First-principles data

Compound & Case & Theory & Remark & Result \\
\hline
MFM capacitor at V = 0 (film: Pca21 Hf0.5Zr0.5O2 (001), both electrodes: W (110)) & 8 cation planes thick, ordered alloy, bcc W strained to fit the film, abrupt single-domain model, polarization counted from cubic fluorite, with Ti in place of all the outermost cations at its top interface & r2SCAN+rVV10 & not checked against measurements & difference in average electron barrier height of the two interfaces (polarization up minus down) -0.06 eV; energy difference between polarization states (up minus down) -0.62 J m-2; first-order offset voltage applied to the top electrode to make Pup and P_down equally stable 0.53 V \\
a shorted capacitor of polar (Pca21) Hf0.5Zr0.5O2 (001) between Ti-ended TiN(111) electrodes & 8 cation planes thick, ordered alloy, rock-salt TiN strained to fit the film, abrupt single-domain model, polarization counted from cubic fluorite, with 1/2 F added for each outermost cation at its top interface & RPBE on r2SCAN+rVV10 geometries & not checked against measurements; sensitive to spin & difference in average electron barrier height of the two interfaces (polarization up minus down) 0.26 eV \\
MFM capacitor at V = 0 (film: Pca21 Hf0.5Zr0.5O2 (111), both electrodes: Ru (0001)) & 6 cation planes thick, ordered alloy, hcp Ru strained to fit the film, abrupt single-domain model, polarization counted from cubic fluorite, with La in place of all the outermost cations and 1/2 O removed for each outermost cation at its top interface & RPBE on r2SCAN+rVV10 geometries & not checked against measurements & difference in average electron barrier height of the two interfaces (polarization up minus down) -0.22 eV; energy difference between polarization states (up minus down) -0.18 J m-2 \\